Relaxed structures from a DFT study of Ruddlesden-Popper Sr4Ti3O10 with 2 Pb for Sr in 2 formula units; lowest arrangement found, stress-free

They can include metastable forms, forms that only their symmetry keeps from distorting, and reference structures, such as a clean host or a free molecule. Many lattices were held, and may come from another functional. Learned potentials proposed many of the starting structures, and made any amorphous part.

A crystal, started in the Ruddlesden–Popper n = 3 structure (PbSr3Ti3O10), loosely relaxed in PBEsol with the lattice free:
{"group": "C2", "cell": {"a": 28.227, "b": 5.505, "c": 5.514, "beta": 91.14}, "sites": [["O", "4c", 0.0411, 0.2275, 0.2435], ["O", "4c", 0.0432, 0.7738, 0.6962], ["O", "4c", 0.1094, 0.5103, 0.9923], ["O", "4c", 0.1117, 0.4879, 0.4984], ["O", "4c", 0.114, 0.0179, 0.9699], ["O", "4c", 0.1161, 0.9912, 0.4707], ["O", "4c", 0.181, 0.7368, 0.7446], ["O", "4c", 0.1811, 0.2705, 0.2376], ["O", "4c", 0.2476, 0.9845, 0.018], ["O", "4c", 0.2477, 0.0197, 0.5169], ["Pb", "4c", 0.0449, 0.7772, 0.2636], ["Sr", "4c", 0.0478, 0.2568, 0.7463], ["Sr", "4c", 0.1815, 0.7569, 0.25], ["Sr", "4c", 0.182, 0.2577, 0.7485], ["Ti", "4c", 0.1106, 0.2594, 0.25], ["Ti", "4c", 0.1122, 0.7579, 0.7511], ["Ti", "4c", 0.2493, 0.2596, 0.2487]]}

A crystal, started in the Ruddlesden–Popper n = 3 structure (PbSr3Ti3O10), loosely relaxed in PBEsol with the lattice free:
{"group": "P2_1", "cell": {"a": 5.507, "b": 5.515, "c": 14.326, "beta": 100.27}, "sites": [["O", "2a", 0.0193, 0.2275, 0.5057], ["O", "2a", 0.0777, 0.5174, 0.0822], ["O", "2a", 0.1118, 0.2556, 0.77], ["O", "2a", 0.1338, 0.7505, 0.7811], ["O", "2a", 0.1857, 0.4744, 0.3619], ["O", "2a", 0.3102, 0.5148, 0.6377], ["O", "2a", 0.3608, 0.2346, 0.2211], ["O", "2a", 0.385, 0.7368, 0.2318], ["O", "2a", 0.4459, 0.465, 0.9142], ["O", "2a", 0.4817, 0.7597, 0.4944], ["Pb", "2a", 0.4728, 0.0185, 0.9094], ["Sr", "2a", 0.0486, 0.9983, 0.0954], ["Sr", "2a", 0.1821, 0.0012, 0.3639], ["Sr", "2a", 0.3204, 0.0007, 0.6373], ["Ti", "2a", 0.1073, 0.5014, 0.222], ["Ti", "2a", 0.2485, 0.5035, 0.4991], ["Ti", "2a", 0.3898, 0.5033, 0.7765]]}

A crystal, started in the Ruddlesden–Popper n = 3 structure (PbSr3Ti3O10), loosely relaxed in PBEsol with the lattice free:
{"group": "C2", "cell": {"a": 28.162, "b": 5.513, "c": 5.516, "beta": 90.52}, "sites": [["O", "4c", 0.0028, 0.2418, 0.2503], ["O", "4c", 0.0028, 0.7419, 0.2501], ["O", "4c", 0.069, 0.9904, 0.524], ["O", "4c", 0.069, 0.4956, 0.984], ["O", "4c", 0.134, 0.2445, 0.26], ["O", "4c", 0.1355, 0.7462, 0.253], ["O", "4c", 0.139, 0.2357, 0.7647], ["O", "4c", 0.1406, 0.7417, 0.7592], ["O", "4c", 0.2072, 0.0128, 0.4909], ["O", "4c", 0.209, 0.4817, 0.0402], ["Pb", "4c", 0.2045, 0.4635, 0.4836], ["Sr", "4c", 0.0681, 0.9822, 0.0012], ["Sr", "4c", 0.0685, 0.4806, 0.5015], ["Sr", "4c", 0.2023, 0.9825, 0.0062], ["Ti", "2a", 0, 0.4803, 0], ["Ti", "2b", 0, 0.9789, 0.5], ["Ti", "4c", 0.1384, 0.9767, 0.5027], ["Ti", "4c", 0.1389, 0.4789, 0.9998]]}

A crystal, started in the Ruddlesden–Popper n = 3 structure (PbSr3Ti3O10), relaxed in r2SCAN+rVV10 with the lattice free:
{"group": "P-1", "cell": {"a": 5.514, "b": 5.522, "c": 14.349, "alpha": 99.8, "beta": 90.94, "gamma": 90.41}, "sites": [["O", "2i", 0.0099, 0.1432, 0.9131], ["O", "2i", 0.0162, 0.0749, 0.6377], ["O", "2i", 0.2229, 0.1478, 0.2325], ["O", "2i", 0.2391, 0.74, 0.5016], ["O", "2i", 0.2496, 0.6451, 0.2239], ["O", "2i", 0.2577, 0.38, 0.7816], ["O", "2i", 0.2604, 0.2361, 0.4933], ["O", "2i", 0.2799, 0.8813, 0.7719], ["O", "2i", 0.455, 0.2928, 0.0826], ["O", "2i", 0.4982, 0.5445, 0.6378], ["Pb", "2i", 0.0166, 0.2857, 0.0885], ["Sr", "2i", 0.0032, 0.5638, 0.6368], ["Sr", "2i", 0.4951, 0.8064, 0.0948], ["Sr", "2i", 0.4968, 0.9359, 0.364], ["Ti", "1b", 0, 0, 0.5], ["Ti", "1h", 0.5, 0.5, 0.5], ["Ti", "2i", 0.0036, 0.1339, 0.7761], ["Ti", "2i", 0.4984, 0.3665, 0.2229]]}

A crystal, started in the Ruddlesden–Popper n = 3 structure (PbSr3Ti3O10), relaxed in LDA with the lattice free:
{"group": "P-1", "cell": {"a": 5.451, "b": 5.459, "c": 14.195, "alpha": 99.89, "beta": 90.81, "gamma": 90.31}, "sites": [["O", "2i", 0.0053, 0.1464, 0.9139], ["O", "2i", 0.0175, 0.0785, 0.6379], ["O", "2i", 0.2238, 0.1478, 0.2333], ["O", "2i", 0.2306, 0.7317, 0.5016], ["O", "2i", 0.252, 0.3854, 0.7829], ["O", "2i", 0.2563, 0.6447, 0.2239], ["O", "2i", 0.2686, 0.2272, 0.492], ["O", "2i", 0.2786, 0.8871, 0.772], ["O", "2i", 0.4592, 0.2898, 0.0819], ["O", "2i", 0.4944, 0.543, 0.638], ["Pb", "2i", 0.016, 0.2864, 0.0885], ["Sr", "2i", 0.0019, 0.5646, 0.6371], ["Sr", "2i", 0.4973, 0.8068, 0.0951], ["Sr", "2i", 0.4988, 0.9344, 0.3636], ["Ti", "1b", 0, 0, 0.5], ["Ti", "1h", 0.5, 0.5, 0.5], ["Ti", "2i", 0.0021, 0.1342, 0.7763], ["Ti", "2i", 0.4995, 0.3662, 0.2223]]}

A crystal, started in the Ruddlesden–Popper n = 3 structure (20 O, 2 Pb, 6 Sr and 6 Ti atoms), relaxed in PBEsol with the lattice free:
34
Lattice="3.9126 3.8841 0.0554 3.9076 -3.879 0.0427 -2.1328 -1.9651 -14.146" pbc="T T T"
O -0.181 -2.076 -14.097
Ti 1.743 -1.949 -14.094
O 1.902 -3.885 -13.989
Ti 5.653 -1.943 -14.045
Sr 3.723 -3.886 -12.151
O 1.758 -1.843 -12.149
Sr 3.715 -0.007 -12.136
O 1.716 1.824 -12.143
O 1.573 -3.898 -10.331
O -0.26 -1.819 -10.278
O 3.656 -2.091 -10.175
Ti 1.8 -1.944 -10.193
Ti 5.712 -1.951 -10.127
O 1.782 -0.011 -10.103
Sr 3.754 -3.898 -8.355
O 1.583 -2.139 -8.262
Pb 3.902 -0.023 -8.267
O 5.589 -1.773 -8.151
O 0.074 -0.152 -5.89
Pb 1.758 -1.904 -5.773
O 4.08 0.21 -5.779
Sr 5.815 -1.907 -5.642
Ti 3.854 -3.854 -3.871
O 3.884 -1.915 -3.936
O 2.006 0.16 -3.865
O 5.921 -0.102 -3.762
Ti 3.859 0.016 -3.848
O 4.082 1.972 -3.713
O 3.954 -3.752 -1.898
Sr 1.926 -1.92 -1.906
O 3.913 -0.082 -1.892
Sr 5.832 -1.92 -1.845
O 3.779 1.96 -0.053
O 5.86 0.151 0.056
